Calculated properties

With r²SCAN, we obtain for GaTi8N4 (I4/m) a heat of formation of -1.38 eV/atom.